Calculations on MgCd₂Ga (#63) with vdW-DF3-opt1 yield a calculated band-gap energy of 0.0 eV. With PBEsol+DMFT, we obtain for the (100) CoNi₂Cu surface (#139) (5.2 Å film) a calculated band-gap energy of 0.0 eV. Calculations on KHfTe₂ (#160) with HISS yield a calculated band-gap energy of 0.0 eV. With r2SCAN+rVV10+SOC, we obtain for LaPd5Ag2 (I4/mmm) a calculated band-gap energy of 0.0 eV. With HSEsol, we obtain for Fe3C-type Pt₃Si a calculated band-gap energy of 0.0 eV. With TPSSh, we obtain for calcite lutetium borate a calculated band-gap energy of 6.2 eV. Calculations on a (100) film of Sc2Pt2Ga (about 8 Å thick (on the ordered crystal's own axes), with Sn for the outermost Ga) with HSE12s+SOC yield a calculated band-gap energy of 0.0 eV. With HSE06 hybrid DFT, we obtain for the (001) RbInPo surface (#63) (5.5 Å film) a calculated band-gap energy of 1.4 eV. Calculations on the (112̄0) RuCoCu₂Al₆ surface (#156) (4.1 Å film) with HSE06 hybrid DFT yield a calculated band-gap energy of 0.0 eV. Calculations on the (101) Hf₄NiSi surface (#124) (4.0 Å film) with GGA-PBEsol yield a calculated band-gap energy of 0.0 eV. Calculations on BaSiF6 (R-3m) with HSE06 hybrid DFT yield a calculated band-gap energy of 10.0 eV. Calculations on Al2Zr2TeSe (P4mm) with GGA-PBEsol yield a calculated band-gap energy of 0.0 eV. Calculations on the (11-20) surface of RuB (P-6m2) (5.7 Å film) with HSE06 hybrid DFT yield a calculated band-gap energy of 0.0 eV. Calculations on LaAuAsH (#156) with PBEsol+D3(BJ) yield a calculated band-gap energy of 0.0 eV. With MN12-SX, we obtain for rhombohedral lead zirconate (#161) a calculated band-gap energy of 4.3 eV. With HSE06 hybrid DFT, we obtain for the (11-20) surface of Ti4AuC2As (P-6m2) (6.2 Å film) a calculated band-gap energy of 0.0 eV.